DFT results

short-circuited metal-insulator-metal stack (metal: Mo(110), insulator: wurtzite Al0.67Sc0.33N(0001)), 8 cation planes thick, ordered alloy with zigzag chains of the rarer cation, bcc Mo strained to fit the film, abrupt single-domain model, with 1 N removed and 1 O added for each outermost cation at its top interface, polarized toward the top interface
functional: PBEsol with a finer k-mesh on r2SCAN+rVV10 geometries
remark: not checked against measurements; includes any change in the interface's reconstruction
ΔE relative to the stoichiometric interface, N2 and O2 references at 0 K, uncorrected: -2.69 eV per N replaced